According to r²SCAN+rVV10, the reaction HfCp(OMe)3 → Hf(C5H5)(OMe)2* + OMe* (HfCp(OMe)3 = (cyclopentadienyl)trimethoxohafnium) on bare Mo(110) (1.12 nm² cell) has a transition-state Bader charge of the reacting Mo atom of 0.01 e, a transition-state Bader charge of the reacting Hf atom of 1.98 e and a transition-state Bader charge of the reacting O atom of -1.21 e.